Computed values

dissociative electron attachment to gas-phase Si(NCO)2 forming NCO⁻ and Si(NCO) | CCSD(T)//ωB97X-D3(BJ) (remark: not checked against measurements) | thermochemical threshold energy at 0 K 1.17 eV
amorphous ternary oxide containing indium and zinc in a mole ratio of 2 to 1, O atom (bonded to 1 In and 3 Zn; 2.97 Å from the defect) at an O vacancy holding one H (charge +1; as H on metal; the missing O was bonded to 2 In and 2 Zn; nearest metals In at 2.1 Å, Zn at 2.2 Å, Zn at 2.6 Å, In at 2.6 Å and Zn at 3.3 Å) | DFT-r2SCAN (remark: such values missed their lab check; a learned potential made the glass) | quadrupole coupling C_Q of ¹⁷O 0.78 MHz | field-gradient asymmetry η 0.76
organosilicate glass (SiCOH) with one methyl group to each Si (modelled as Si22C22O33H66), reaction Si-O + H2 → Si-H + H-O of one molecule with one Si-O bond, at one 1.63 Å bond picked as typical, with the attacked Si bonded to 3 O and 1 C, and the leaving O to 2 Si at an angle of 133° to the bond | PBE0-D3(BJ) on r2SCAN+rVV10 geometries (remark: barely checked against measurements; the glass is a bond-switching model; probably about 0.2 eV too low, to judge by coupled cluster on molecules) | transition-state energy (relative to the free gas and the empty glass) 2.63 eV | activation barrier (from the molecule's lowest state beside the bond) 2.51 eV
ordered Hf0.5Zr0.5O2 (space group Pc), tungsten at the hafnium position (WHf), spin state with total moment 2 μB for defect charge 0 and 3 μB for defect charge -1 | HSE06 + one-dimensional multiphonon theory (remark: from an extrapolated curve; such values missed their lab check badly, and real capture can be far faster) | direct multiphonon capture cross-section at 300 K (electron capture at charge 0) 2.9e-16 cm² | direct multiphonon capture cross-section at 150 K (electron capture at charge 0) 3.1e-16 cm² | direct multiphonon capture cross-section at 450 K (electron capture at charge 0) 2.8e-16 cm² | direct multiphonon capture coefficient at 300 K (electron capture at charge 0) 2.6e-09 cm³/s | activation energy of the capture cross-section near 300 K (electron capture at charge 0) 0.00 eV